According to detailed balance with unit sticking on rev-vdW-DF2, Ni(CO)4 adsorbed on δ-Ni2Si(100) (b < a < c setting) with Ni termination (remark: this method missed its lab check on binding energies; some starts fell apart, so it may be short-lived) has a log10 of the rate constant for desorption in s⁻¹ at 200 °C of -4.0, a log10 of the rate constant for desorption in s⁻¹ at 300 °C of -0.4 and a log10 of the rate constant for desorption in s⁻¹ at 400 °C of 2.1.
At the r²SCAN with half a core hole level, an O atom (neighbours Ga at 1.82 Å (which has 4 O), In at 2.10 Å (4 O), In at 2.23 Å (5 O); 3.16 Å from the defect) at an O vacancy (charge +2; the missing O was bonded to 1 In and 2 Zn; nearest metals In at 2.3 Å, Zn at 2.5 Å, Zn at 2.8 Å, Ga at 3.2 Å and Ga at 3.4 Å) in amorphous InGaZnO4 with a low mass density of 4.75 g cm⁻³ (1 eV broadening, energy scale calibrated to ZnO's measured peak) (remark: not checked against measurements; a learned potential made the glass) shows an O K-edge σ_abs at peak 1 of 3 of 0.91 Mb, a σ_peak (O K-edge, 2nd of 3 peaks) of 1.07 Mb and an O K-edge XAS peak height (absolute cross section, 3rd of 3 peaks) of 0.50 Mb.
At the vdW-DF2 level, atomic H adsorbed on bare Al(111) (coverage 0.91 per nm²) shows a shortest adsorbate–surface H–Al distance of 1.81 Å.
According to scalar-relativistic PBE0, a free pair of neutral manganese and gallium atoms (lowest electronic state found, head-on collision, by centre-of-mass energy) (remark: not checked against measurements) has a minimum internuclear distance at a collision energy of 1 eV of 1.956 Å, a minimum internuclear distance at a collision energy of 3 eV of 1.757 Å, a minimum internuclear distance at a collision energy of 10 eV of 1.507 Å, a minimum internuclear distance at a collision energy of 30 eV of 1.262 Å, a minimum internuclear distance at a collision energy of 100 eV of 0.989 Å and a minimum internuclear distance at a collision energy of 300 eV of 0.754 Å.